Q: What does r²SCAN give for the (11-20) facet of Sc2N [P63mc, hexagonal] (8.0 Å thin film)?
A: The nearest-neighbor distance averaged over all atoms is 2.113 angstrom, the film thickness measured between the outermost atomic centers is 6.515 angstrom and the min. internuclear distance is 2.017 angstrom.

Task: estimate the r²SCAN+D4 result for a freestanding sheet of AgNCO [P21/m, monoclinic] (2-layer-thick film).
Answer: ionization energy 7.55 eV

Q: What does SevenNet-l3i5 (machine-learned potential) give for a neutral Ga_Mo center (site 3 of 3) in Ga2Mo3TiC2 [P3m1, trigonal] (vs. pure elements, 32 atoms/cell)?
A: The E_form is 1.84 eV.

Task: estimate the HSE06 result for Ge substituting for O (site 1 of 3) in gamma-Ti3O5 [C2/c] (1 in 20) (remark: doubtful: the average over energy may be far from the value at the Fermi level itself, and can even change the other way).
Answer: electronic DOS in a window of about ±0.4 eV centered on the Fermi energy 0.055 states/eV per atom

Task: estimate the r²SCAN+D3(BJ) result for Ge substituting for Si (site 3 of 4) in SiO2 [P21/c] (1 in 16) (remark: doubtful: it includes the strain energy of another functional's geometry).
Answer: energy of substitution 3.94 eV

Task: estimate the PET-MAD-S 1.6 (machine-learned potential) result for Sn2AgLa8 [C2/m, monoclinic] (remark: doubtful: it relaxed to a cell whose proportions differ from the given one's by over 8%; without LO-TO splitting).
Answer: ω_max(Γ) 139 1/cm

Task: estimate the HSE06 result for Fe2CuAgO4 [P-6m2, hexagonal].
Answer: calculated largest eigenvalue gap in the neighborhood of the Fermi level 1.605 eV, calculated HOMO-LUMO gap 1.605 eV and maximum local spin moment 4.218 Bohr magnetons

Task: estimate the HSE06 result for Al2Co3Mo3 [R32, rhombohedral].
Answer: electronic DOS in a window of about ±0.4 eV centered on the Fermi energy 0.606 states/eV per atom

Task: estimate the SevenNet-l3i5 (machine-learned potential) result for SnBa4F10 [I4/m, tetragonal].
Answer: ΔE_f -3.58 eV per atom

Q: What does MS1 give for a B_P center (site 4 of 4) in monoclinic zinc diphosphide (sublattice concentration 1/16) (remark: doubtful: it includes the strain energy of another functional's geometry)?
A: The energy of substitution is 2.58 eV.

Q: What does r²SCAN give for Ag substituting for Cu in Ba2Cu2Cd2S5 [C2/m] (1 in 6)?
A: The unit-cell edge length a is 14.65 angstrom, the length of lattice vector b is 4.137 angstrom, the length of lattice vector c is 9.278 angstrom, the average distance from the impurity site to the 3 nearest atoms is 2.537 angstrom and the relative change in mean atomic volume is 0.900 %.

Q: What does HSE06 give for a neutral Ni_As center in NiZr2AsP [P63/mmc, hexagonal] (vs. pure elements, 30 atoms/cell) (remark: doubtful: it includes the strain energy of another functional's geometry)?
A: The E_form is 3.28 eV.

Task: estimate the LDA+U result for Pu2O3 [P-3m1].
Answer: maximum local spin moment 4.247 Bohr magnetons
Experimentally, it has an ordered moment of 0.85 μB (β, hexagonal La2O3 type, for Pu).

Task: estimate the r²SCAN result for a neutral Nb_Ti center (site 2 of 2) in Ti2WNbO8 [Cmm2, orthorhombic] (periodic cell with 24 atoms).
Answer: average outward breathing displacement of the defect's nearest neighbours 0.012 angstrom and largest atomic shift in the host crystal 0.067 angstrom

Q: What does TM give for a neutral V_Zr center in Zn6NbZr [P4/mmm, tetragonal] (vs. pure elements, 32 atoms/cell) (remark: doubtful: it includes the strain energy of another functional's geometry)?
A: The E_form is 3.42 eV.

Q: What does HISS give for the (101) facet of Ga4V2Ca [I4/mmm, tetragonal] (4.0 Å thin film) (remark: doubtful: it includes the strain energy of another functional's geometry)?
A: The E_surf is 1.46 J m⁻².